rock-salt scandium mononitride (space group Fm-3m, cubic)
functional: DFT-r2SCAN
calculated Eg: 0.33 eV
measured: band gap 0.9 eV